Calculated properties

Within the study of a defect (r2SCAN, against HSE06's band edges), Cl on O's site in Bi2O2S [Pnnm] is found to have a mid-gap defect formation energy in the most favourable chemical-potential limit of 1.41 eV.
Within r²SCAN, the (100) orthorhombic NbRuB<sub>3</sub> surface [Cmcm] (remark: on (100), with the saddle 0.71 eV below the gas) is found to have a r2SCAN H<sub>2</sub>O(g) dissociative chemisorption barrier of 0.00 eV.
Within r²SCAN, orthorhombic YRhCd<sub>2</sub> [Cmcm] is found to have a calculated density of 8.19 g/cc, an energy above the lowest-energy combination of other phases of 8 meV/atom, a cohesive energy (E<sub>coh</sub>) of 3.43 eV atom⁻¹ and a total DOS at the Fermi energy of 0.54 per eV per atom.
An O<sub>i</sub> center in hcp Fe [P6<sub>3</sub>/mmc] was studied in r²SCAN, where its binding energy for single-O insertion equals 2.71 eV, its relaxation volume of one O interstitial equals 10.9 Å3 and its net cell magnetic moment change ΔM for one added O atom equals 0.46 μ_B.
Within r²SCAN, a V<sub>N</sub><sup>×</sup> center in orthorhombic CdZr<sub>6</sub>N<sub>4</sub> [Cmcm] (N-rich) is found to have a formation energy of 3.61 eV.
orthorhombic Ca<sub>3</sub>NiZr<sub>4</sub>(AsO<sub>4</sub>)<sub>8</sub> [Fmm2] was studied in B3LYP (remark: the magnetic order is undecided), where its maximum local magnetic moment equals 1.73 μ_B and its magnetisation μ<sub>0M</sub> equals 0.04 T.
AgAuSc2O4 [P-3m1] was studied in r²SCAN, where its bulk modulus B<sub>0</sub> equals 143 GPa.
A V<sub>N</sub><sup>×</sup> center in hexagonal TiMoN<sub>2</sub> [P6<sub>3</sub>/mmc] (N-rich) was studied in r²SCAN, where its formation energy equals 3.10 eV.
the (100) triclinic Cu<sub>2</sub>InAlSe<sub>2</sub>S<sub>2</sub> surface [P1] was studied in r2SCAN+rVV10, where its γ<sub>surf</sub> equals 0.62 J/m^2.
the (10-12) hexagonal GdCuSn surface [P6<sub>3</sub>mc] was studied in RPBE, where its DFT-RPBE adsorption energy E<sub>ads</sub> of H equals -0.82 eV, its DFT-RPBE adsorption energy E<sub>ads</sub> of S equals -2.78 eV and its difference in energy of adsorption (H minus S) at the GGA-RPBE level equals 1.95 eV.
Within r2SCAN+rVV10, monoclinic GaAl<sub>2</sub>P<sub>3</sub> [Cc] is found to have a bulk modulus B<sub>0</sub> of 91 GPa.
Within r²SCAN, HgCd2O3 [C2/m] is found to have a formation energy per atom of -0.98 eV atom⁻¹.